Calculated properties

NHN(a) → N2(a) + H(a) on the Ru(10-11) facet / optB88-vdW//rev-vdW-DF2 (remark: not checked against measurements) / reaction energy (each species adsorbed separately): -0.27 eV